Computed values

Mg3PdAl3Ge2 (P-62m, No. 189) by MACE-MPA-0 (machine-learned potential) -> shear modulus (Hill average) 34.07 GPa, Young's modulus (Hill average) 89.25 GPa, elastic constant C11 125.7 GPa, elastic constant C12 55.47 GPa, elastic constant C13 58.37 GPa, elastic constant C33 109.6 GPa
LaYLu2O6 (Pmn2_1, No. 31) by MACE-MPA-0 (machine-learned potential) -> shear modulus (Hill average) 69.82 GPa, Young's modulus (Hill average) 180.4 GPa, highest zone-centre vibration of the computed cell 609.2 cm⁻¹, energy of mixing from LaLuO3 and YLuO3 in the Pnma structure 1.900 meV/atom, Poisson's ratio (Hill average) 0.292, longitudinal speed of sound in a polycrystal 5.478 km/s
CdHg2SSe2 (Cmc2_1, No. 36) by Stillinger-Weber (force field) -> shear modulus (Hill average) 24.61 GPa, Young's modulus (Hill average) 64.40 GPa, Poisson's ratio (Hill average) 0.308, longitudinal speed of sound in a polycrystal 3.507 km/s, transverse speed of sound in a polycrystal 1.846 km/s, elastic Debye temperature 204.9 K
Li2Cd2In2Te5Se (P1, No. 1) by MACE-MPA-0 (machine-learned potential) -> shear modulus (Hill average) 12.39 GPa, Young's modulus (Hill average) 32.36 GPa, highest zone-centre vibration of the computed cell 352.5 cm⁻¹, energy of mixing from LiCdInSe3 and LiCdInTe3 in the Cm structure -5.549 meV/atom, Poisson's ratio (Hill average) 0.306, longitudinal speed of sound in a polycrystal 3.001 km/s
Zn4CdS4Se (I-4, No. 82) by Stillinger-Weber (force field) -> shear modulus (Hill average) 32.33 GPa, Young's modulus (Hill average) 84.90 GPa, elastic constant C11 114.8 GPa, elastic constant C12 52.99 GPa, elastic constant C13 58.81 GPa, elastic constant C33 110.3 GPa
TiCuAu8 (C2/m) by EAM (force field) -> shear modulus (Hill average) 29.28 GPa, Young's modulus (Hill average) 82.63 GPa, highest zone-centre vibration of the computed cell 199.6 cm⁻¹, energy of mixing from TiAu9 and TiCu9 in the C2/m structure -29.61 meV/atom, Poisson's ratio (Hill average) 0.411, longitudinal speed of sound in a polycrystal 3.403 km/s
SrCa3Ge2 (Pmc2_1, No. 26) by GGA-PBEsol -> shear modulus (Hill average) 22.47 GPa, Young's modulus (Hill average) 55.94 GPa, Poisson's ratio (Hill average) 0.245, longitudinal speed of sound in a polycrystal 4.392 km/s, transverse speed of sound in a polycrystal 2.554 km/s
Hf7C2N5 (I4/mmm) by PET-OMat-S (machine-learned potential) -> shear modulus (Hill average) 157.4 GPa, Young's modulus (Hill average) 390.7 GPa, elastic constant C11 454.3 GPa, elastic constant C12 188.1 GPa, elastic constant C13 116.6 GPa, elastic constant C33 508.2 GPa
TiCu7Au2 (C2/m, No. 12) by MACE-MPA-0 (machine-learned potential) -> shear modulus (Hill average) 40.82 GPa, Young's modulus (Hill average) 111.3 GPa, highest zone-centre vibration of the computed cell 240.1 cm⁻¹, energy of mixing from TiAu9 and TiCu9 in the C2/m structure -19.81 meV/atom, Poisson's ratio (Hill average) 0.363, longitudinal speed of sound in a polycrystal 4.203 km/s
Mg5Au3 (I4/mcm, No. 140) by PET-OMat-S (machine-learned potential) -> shear modulus (Hill average) 19.07 GPa, Young's modulus (Hill average) 52.22 GPa, elastic constant C11 111.4 GPa, elastic constant C12 58.94 GPa, elastic constant C13 35.04 GPa, elastic constant C33 117.5 GPa
Ba2MgBi2 (Ibam, No. 72) by PET-MAD-S 1.6 (machine-learned potential) -> shear modulus (Hill average) 14.94 GPa, Young's modulus (Hill average) 37.75 GPa, Poisson's ratio (Hill average) 0.263, longitudinal speed of sound in a polycrystal 2.801 km/s, transverse speed of sound in a polycrystal 1.588 km/s, elastic Debye temperature 153.5 K
CsTiSe2 (C2/c, No. 15) by SevenNet-0 (machine-learned potential) -> shear modulus (Hill average) 5.09 GPa, Young's modulus (Hill average) 13.30 GPa, highest zone-centre vibration of the computed cell 319.1 cm⁻¹, Poisson's ratio (Hill average) 0.307, longitudinal speed of sound in a polycrystal 2.208 km/s, transverse speed of sound in a polycrystal 1.164 km/s
HfSn7B4N4 (Cm, No. 8) by PET-OMat-S (machine-learned potential) -> shear modulus (Hill average) 21.81 GPa, Young's modulus (Hill average) 54.68 GPa, highest zone-centre vibration of the computed cell 1405 cm⁻¹, Poisson's ratio (Hill average) 0.254, longitudinal speed of sound in a polycrystal 3.147 km/s, transverse speed of sound in a polycrystal 1.808 km/s
Pb2CdSnSe4 (R3m) by PET-OMAD-S (machine-learned potential) -> shear modulus (Hill average) 20.51 GPa, Young's modulus (Hill average) 54.63 GPa, elastic constant C11 78.73 GPa, elastic constant C12 40.18 GPa, elastic constant C13 44.13 GPa, elastic constant C33 71.89 GPa
MgNb2S4 (Pnnm, No. 58) by MACE-MPA-0 (machine-learned potential) -> shear modulus (Hill average) 56.23 GPa, Young's modulus (Hill average) 139.4 GPa, Poisson's ratio (Hill average) 0.239, longitudinal speed of sound in a polycrystal 6.073 km/s, transverse speed of sound in a polycrystal 3.555 km/s, elastic Debye temperature 447.5 K
Cs2PdH4 (P42/mnm) by BLYP -> shear modulus (Hill average) 4.39 GPa, Young's modulus (Hill average) 11.55 GPa, elastic constant C11 17.09 GPa, elastic constant C12 9.73 GPa, elastic constant C13 6.15 GPa, elastic constant C33 16.59 GPa
BaNiSi (Cmce) by MACE-MPA-0 (machine-learned potential) -> shear modulus (Hill average) 24.85 GPa, Young's modulus (Hill average) 65.25 GPa, Poisson's ratio (Hill average) 0.313, longitudinal speed of sound in a polycrystal 4.255 km/s, transverse speed of sound in a polycrystal 2.219 km/s, elastic Debye temperature 254.2 K
zincblende zinc sulphide by r²SCAN -> shear modulus (Hill average) 36.69 GPa, Young's modulus (Hill average) 95.45 GPa, elastic constant C11 109.4 GPa, elastic constant C12 65.07 GPa, elastic constant C44 51.44 GPa, Poisson's ratio (Hill average) 0.301; vs observed: shear modulus = 33 GPa (cubic, 293 K, polycrystal average from single-crystal data), Young's modulus = 74.5 GPa (Cleartran grade), C11 = 108 GPa (cubic, single crystal, 298 K), C12 = 65.34 GPa (β, single crystal), C44 = 46.13 GPa (sphalerite, 298 K), Poisson's ratio = 0.32 (β)
Ca2SF2 (I4/mmm, No. 139) by r²SCAN -> shear modulus (Hill average) 24.82 GPa, Young's modulus (Hill average) 66.63 GPa, Poisson's ratio (Hill average) 0.343
PdAu4Ag3 (I4/mmm, No. 139) by PET-OMat-S (machine-learned potential) -> shear modulus (Hill average) 24.76 GPa, Young's modulus (Hill average) 69.41 GPa, elastic constant C11 137.8 GPa, elastic constant C12 101.1 GPa, elastic constant C13 110.7 GPa, elastic constant C33 136.7 GPa
BaSrBiAt (R3m, No. 160) by PET-MAD-S 1.6 (machine-learned potential) -> shear modulus (Hill average) 12.34 GPa, Young's modulus (Hill average) 31.02 GPa, elastic constant C11 38.70 GPa, elastic constant C12 13.53 GPa, elastic constant C13 14.35 GPa, elastic constant C33 30.65 GPa
Rb2KCu3P2 (R-3m, No. 166) by PET-OMAD-S (machine-learned potential) -> shear modulus (Hill average) 7.36 GPa, Young's modulus (Hill average) 20.10 GPa, elastic constant C11 37.21 GPa, elastic constant C12 11.96 GPa, elastic constant C13 20.73 GPa, elastic constant C33 50.70 GPa
Y6ZnSe5 (C2/m, No. 12) by PET-MAD-S 1.6 (machine-learned potential) -> shear modulus (Hill average) 38.02 GPa, Young's modulus (Hill average) 96.54 GPa, Poisson's ratio (Hill average) 0.270, longitudinal speed of sound in a polycrystal 4.635 km/s, transverse speed of sound in a polycrystal 2.603 km/s, elastic Debye temperature 296.9 K
Sc3Ru3Ge2Si (P-62m, No. 189) by SevenNet-0 (machine-learned potential) -> shear modulus (Hill average) 38.52 GPa, Young's modulus (Hill average) 106.6 GPa, elastic constant C11 205.0 GPa, elastic constant C12 139.6 GPa, elastic constant C13 128.0 GPa, elastic constant C33 178.9 GPa